[DFT-r2SCAN] CaLaPtAuAs₂ [#51]: average volume per atom = 22.6 Å³ per atom
[r2SCAN+U] YWO₄ [#65]: E_form = -2.91 eV/atom
[r2SCAN+U+rVV10] cobalt oxyfluoride [#59]: mass per unit volume = 5.36 g cm⁻³
[DFT-r2SCAN] CaRu2O5 [Pnma]: max. atomic moment = 0.89 Bohr magnetons, volume magnetization μ0M = 0.00 T, energy of the lowest non-ferromagnetic order relative to the ferromagnetic state = -118 meV per magnetic atom
[AFQMC on cohesion (against r2SCAN+rVV10)] MgCdTeSe [#160]: change in cohesive energy on going from DFT to auxiliary-field QMC = -0.14 eV/atom
[DFT-r2SCAN] LaPtNbO₆ [#149]: average volume per atom = 13.9 Å³ per atom
[vdW-DF-cx] ThNI [Pnma]: E_form = -1.54 eV/atom
[r2SCAN+rVV10] BiSbSe₄ [#12]: signed distance to the hull of all other phases (positive above) = 37 meV per atom
[r2SCAN+rVV10] chalcopyrite-type zinc tin antimonide(103) surface: surface energy γ = 0.72 J/m²
[DFT-PBEsol] Ti₂CrPt [#225]: mass per unit volume = 10.05 g cm⁻³, signed distance to the hull of all other phases (positive above) = 48 meV per atom, electronic DOS g(EF) = 0.32 per eV per atom
[r2SCAN+rVV10] Sn3N2 [P-3m1]: net magnetic moment μ = 0.00 Bohr magnetons per atom
[DFT-r2SCAN] Cr₂Ga₇Ge [#166]: calculated E_gap = 0.00 eV
[r2SCAN+rVV10] Ag₂BiGeO₅ [#14]: average volume per atom = 15.2 Å³ per atom
[PET-MAD, harmonic, on a structure that the potential relaxed and DFT didn't] In₂HfO₅ [#63]: lowest zone-center optical phonon frequency (MLIP, imaginary shown as negative) = 75 cm⁻¹, highest zone-centre mode wavenumber from an ML force field neglecting LO/TO splitting = 768 cm⁻¹, lowest vibrational wavenumber among modes that double the unit cell (machine-learned force field, negative when imaginary) = 36 cm⁻¹, largest imaginary phonon frequency from a machine-learning potential (given as negative, 0 if none) = 0 cm⁻¹, maximum phonon frequency (machine-learning potential) = 787 cm⁻¹, ⟨ωph⟩ (ML potential) = 333 cm⁻¹
[r2SCAN+U+rVV10] Sn2VO6 [Pbcn]: calculated E_gap = 0.75 eV
[r2SCAN+U] InVO3 [C2]: average volume per atom = 11.7 Å³ per atom